Simulation summary

Crystal & Symmetry & System & Method & Remark & Result \\
\hline
Zr$_{2}$Mo$_{3}$Ir & R$\bar{3}$m, #166 & [11$\bar{2}$0], [1$\bar{1}$00] shear strain component = +3% & DFT (r2SCAN) & without LO-TO splitting & maximum zone-center phonon frequency (no LO-TO splitting) 297 cm⁻¹ \\
Mn6Bi3Se2S & C2/m & - & DFT (PBEsol) & not the ground state & formation enthalpy 0.04 eV atom⁻¹ \\